Simulation summary

DFT-r2SCAN predicts that calcium silver arsenide (CaAgAs) (Pnma) (absolute temperature 300 K) has a frequency below which heat is carried in 100 nm grains (50%) of 43 cm-1 and a frequency below which heat is carried in 100 nm grains (90%) of 172 cm-1.

r²SCAN+rVV10 predicts that GeSiS3 (P21/c) (absolute temperature 600 K) has a frequency below which heat is carried in 100 nm grains (50%) of 39 cm-1 and a frequency below which heat is carried in 100 nm grains (90%) of 390 cm-1.

r²SCAN+rVV10 gives sodium iodide (Fm-3m) (absolute temperature 300 K) a frequency below which heat is carried in 100 nm grains (50%) of 43 cm-1 and a frequency below which heat is carried in 100 nm grains (90%) of 64 cm-1.

r²SCAN+rVV10 predicts that Rb2MnTe2 (Ibam) (at 300 K) has a frequency below which heat is carried in 100 nm grains (50%) of 29 cm-1 and a frequency below which heat is carried in 100 nm grains (90%) of 74 cm-1.

r²SCAN+U predicts that Ni2GaSbO6 (R3) (absolute temperature 600 K) has a frequency below which heat is carried in 100 nm grains (50%) of 98 cm-1 and a frequency below which heat is carried in 100 nm grains (90%) of 227 cm-1.

DFT-r2SCAN gives beryllium sulphide (P42/mnm) (absolute temperature 300 K) a frequency below which heat is carried in 100 nm grains (50%) of 173 cm-1 and a frequency below which heat is carried in 100 nm grains (90%) of 276 cm-1.

DFT-r2SCAN gives calcium iridium oxide (Ca3IrO6) (R-3) (absolute temperature 300 K) a frequency below which heat is carried in 100 nm grains (50%) of 71 cm-1 and a frequency below which heat is carried in 100 nm grains (90%) of 192 cm-1.

DFT-r2SCAN gives rhombohedral scandium trifluoride (R-3c) (absolute temperature 300 K) a frequency below which heat is carried in 100 nm grains (50%) of 177 cm-1 and a frequency below which heat is carried in 100 nm grains (90%) of 377 cm-1.

DFT-r2SCAN gives BaMg2O3 (Immm) (at 300 K) a frequency below which heat is carried in 100 nm grains (50%) of 208 cm-1 and a frequency below which heat is carried in 100 nm grains (90%) of 422 cm-1.

DFT-r2SCAN gives β-beryllia (absolute temperature 600 K) a frequency below which heat is carried in 100 nm grains (50%) of 333 cm-1 and a frequency below which heat is carried in 100 nm grains (90%) of 556 cm-1.

r²SCAN+rVV10 predicts that ilmenite-type TiSnO3 (absolute temperature 300 K) has a frequency below which heat is carried in 100 nm grains (50%) of 55 cm-1 and a frequency below which heat is carried in 100 nm grains (90%) of 245 cm-1.

DFT-r2SCAN predicts that bismuth rhodium oxide (BiRh3O6) (Cmmm) (absolute temperature 300 K) has a frequency below which heat is carried in 100 nm grains (50%) of 130 cm-1 and a frequency below which heat is carried in 100 nm grains (90%) of 269 cm-1.